Calculated properties

At the r2SCAN level, hexagonal Pt₂Ge₃ (space group P6₃/mmc) shows a per-atom electron population of the occupied Pt(5d) states of 8.9, a DOS-weighted average of E − E_F over occupied Pt 5d states of -4.29 eV, a per-atom electron population of the occupied Ge(4s) states of 1.5, a DOS-weighted average of E − E_F over occupied Ge 4s states of -8.82 eV, a per-atom electron population of the occupied Ge(4p) states of 2.5 and a DOS-weighted average of E − E_F over occupied Ge 4p states of -4.31 eV. According to r²SCAN+rVV10, trigonal Ba₂Rh₃ (space group P3̄m1) has a per-atom electron population of the occupied Ba(5p) states of 6.0, a DOS-weighted average of E − E_F over occupied Ba 5p states of -13.87 eV, a per-atom electron population of the occupied Rh(4d) states of 8.4 and a DOS-weighted average of E − E_F over occupied Rh 4d states of -2.35 eV. According to r²SCAN+rVV10, monoclinic C₁₅H₂₀Cl₂NRh (space group P2₁/m) has a per-atom electron population of the occupied N(2p) states of 3.5, a N 2p-band center vs. VBM (occupied states) of -5.61 eV, a per-atom electron population of the occupied H(1s) states of 0.7, a H 1s-band center vs. VBM (occupied states) of -5.66 eV, a per-atom electron population of the occupied Rh(4d) states of 7.7 and a Rh 4d-band center vs. VBM (occupied states) of -1.86 eV. At the r2SCAN level, BaPdGe2 (space group Cmcm) shows a per-atom electron population of the occupied Ge(4p) states of 3.0 and a DOS-weighted average of E − E_F over occupied Ge 4p states of -2.48 eV. At the r²SCAN+rVV10 level, Cs2CrRhS4 (space group C2/c) shows a per-atom electron population of the occupied S(3p) states of 4.6 and a S 3p-band center vs. VBM (occupied states) of -3.62 eV. At the r2SCAN level, Ag5Sn (space group C2) shows a per-atom electron population of the occupied Ag(4d) states of 9.9, a DOS-weighted average of E − E_F over occupied Ag 4d states of -5.01 eV, a per-atom electron population of the occupied Sn(5s) states of 1.6, a DOS-weighted average of E − E_F over occupied Sn 5s states of -7.68 eV, a per-atom electron population of the occupied Sn(5p) states of 3.2 and a DOS-weighted average of E − E_F over occupied Sn 5p states of -3.53 eV. According to r²SCAN+rVV10, cubic Hg₇SnP₄Br₆ (space group P2₁3) has a per-atom electron population of the occupied Br(4p) states of 5.6 and a Br 4p-band center vs. VBM (occupied states) of -1.62 eV. At the r2SCAN level, tetragonal V₄Ru₅In (space group P4/mmm) shows a per-atom electron population of the occupied V(3d) states of 3.8, a DOS-weighted average of E − E_F over occupied V 3d states of -2.90 eV, a per-atom electron population of the occupied Ru(4d) states of 7.3, a DOS-weighted average of E − E_F over occupied Ru 4d states of -3.42 eV, a per-atom electron population of the occupied In(5s) states of 1.0 and a DOS-weighted average of E − E_F over occupied In 5s states of -7.08 eV. According to r2SCAN, cubic Y₂(CO₃)₃ (yttrium carbonate) (space group I2₁3) has a per-atom electron population of the occupied Y(4d) states of 1.1, an Y 4d-band center vs. VBM (occupied states) of -2.91 eV, a per-atom electron population of the occupied C(2p) states of 1.4, a C 2p-band center vs. VBM (occupied states) of -5.21 eV, a per-atom electron population of the occupied O(2p) states of 4.7 and an O 2p-band center vs. VBM (occupied states) of -2.49 eV. According to r2SCAN, orthorhombic Mo₃NiB₃ (space group Cmcm) has a per-atom electron population of the occupied Mo(4d) states of 5.1, a DOS-weighted average of E − E_F over occupied Mo 4d states of -3.66 eV, a per-atom electron population of the occupied Ni(3d) states of 8.7, a DOS-weighted average of E − E_F over occupied Ni 3d states of -2.97 eV, a per-atom electron population of the occupied B(2p) states of 2.5 and a DOS-weighted average of E − E_F over occupied B 2p states of -5.06 eV. At the r2SCAN level, cubic Fr₂KInF₆ (space group Fm3̄m) shows a per-atom electron population of the occupied K(3p) states of 6.0, a K 3p-band center vs. VBM (occupied states) of -9.12 eV, a per-atom electron population of the occupied In(5s) states of 0.4, an In 5s-band center vs. VBM (occupied states) of -3.29 eV, a per-atom electron population of the occupied In(5p) states of 0.6 and an In 5p-band center vs. VBM (occupied states) of -2.06 eV. At the r2SCAN level, rhombohedral InZr₂(PO₄)₃ (space group R3̄c) shows a per-atom electron population of the occupied In(5s) states of 1.9, an In 5s-band center vs. VBM (occupied states) of -0.86 eV, a per-atom electron population of the occupied In(5p) states of 0.4, an In 5p-band center vs. VBM (occupied states) of -3.52 eV, a per-atom electron population of the occupied Zr(4d) states of 1.7 and a Zr 4d-band center vs. VBM (occupied states) of -4.65 eV. According to r2SCAN, tetragonal Sc₂Pd₉Sb (space group P4/mmm) has a per-atom electron population of the occupied Sb(5p) states of 3.0 and a DOS-weighted average of E − E_F over occupied Sb 5p states of -4.99 eV. At the r2SCAN level, orthorhombic CoB (cobalt monoboride) (space group Pnma) shows a per-atom electron population of the occupied Co(3d) states of 7.9, a DOS-weighted average of E − E_F over occupied Co 3d states of -2.34 eV, a per-atom electron population of the occupied B(2p) states of 2.6 and a DOS-weighted average of E − E_F over occupied B 2p states of -5.80 eV. At the r2SCAN level, monoclinic TiW₄ (space group C2/m) shows a per-atom electron population of the occupied Ti(3d) states of 2.9, a DOS-weighted average of E − E_F over occupied Ti 3d states of -1.62 eV, a per-atom electron population of the occupied W(5d) states of 5.0 and a DOS-weighted average of E − E_F over occupied W 5d states of -2.60 eV. According to r2SCAN, tetragonal Sr₂Zn₃GaSn₄ (space group P4̄m2) has a per-atom electron population of the occupied Zn(3d) states of 10, a DOS-weighted average of E − E_F over occupied Zn 3d states of -7.89 eV, a per-atom electron population of the occupied Ga(4s) states of 1.3, a DOS-weighted average of E − E_F over occupied Ga 4s states of -6.58 eV, a per-atom electron population of the occupied Ga(4p) states of 2.3 and a DOS-weighted average of E − E_F over occupied Ga 4p states of -4.09 eV. At the r2SCAN level, hexagonal LaNi₂Al (space group P6₃/mmc) shows a per-atom electron population of the occupied Al(3p) states of 2.4 and a DOS-weighted average of E − E_F over occupied Al 3p states of -2.79 eV. According to r²SCAN+rVV10, triclinic C₁₀H₃₀N₄NiO₆ (space group P1̄) has a per-atom electron population of the occupied N(2p) states of 4.0, a N 2p-band center vs. VBM (occupied states) of -6.07 eV, a per-atom electron population of the occupied H(1s) states of 0.6, a H 1s-band center vs. VBM (occupied states) of -6.58 eV, a per-atom electron population of the occupied Ni(3d) states of 8.3 and a Ni 3d-band center vs. VBM (occupied states) of -1.69 eV. According to r2SCAN, Li6Hf2O7 (space group C2/c) has a per-atom electron population of the occupied Hf(5d) states of 1.8, a Hf 5d-band center vs. VBM (occupied states) of -2.95 eV, a per-atom electron population of the occupied O(2p) states of 5.2 and an O 2p-band center vs. VBM (occupied states) of -1.78 eV. According to r2SCAN, orthorhombic LaY₇O₁₂ (space group I2₁2₁2₁) has a per-atom electron population of the occupied La(5d) states of 1.2, a La 5d-band center vs. VBM (occupied states) of -2.00 eV, a per-atom electron population of the occupied La(4f) states of 0.2, a La 4f-band center vs. VBM (occupied states) of -1.03 eV, a per-atom electron population of the occupied Y(4d) states of 1.2 and an Y 4d-band center vs. VBM (occupied states) of -1.98 eV. At the r2SCAN level, monoclinic Cu₃OF₅ (space group P2₁) shows a per-atom electron population of the occupied Cu(3d) states of 9.0, a DOS-weighted average of E − E_F over occupied Cu 3d states of -2.72 eV, a per-atom electron population of the occupied O(2p) states of 5.0, a DOS-weighted average of E − E_F over occupied O 2p states of -2.69 eV, a per-atom electron population of the occupied F(2p) states of 5.7 and a DOS-weighted average of E − E_F over occupied F 2p states of -4.66 eV. According to r²SCAN+rVV10, rhombohedral Sr₃LaY₃Te₈ (space group R3̄m) has a per-atom electron population of the occupied Te(5p) states of 4.8 and a DOS-weighted average of E − E_F over occupied Te 5p states of -3.70 eV. According to r2SCAN, orthorhombic zinc tin nitride (space group Pna2₁) has a per-atom electron population of the occupied N(2p) states of 4.5 and a N 2p-band center vs. VBM (occupied states) of -2.94 eV. At the r2SCAN level, Mg3Ni9GeC2 (space group P-3m1) shows a per-atom electron population of the occupied C(2p) states of 3.6 and a DOS-weighted average of E − E_F over occupied C 2p states of -5.89 eV.